Computed values

## K2TaNbO6 (space group Fm-3m)
LAK results
remark: doubtful: it includes the strain energy of another functional's geometry
energy of formation: -2.88 eV per atom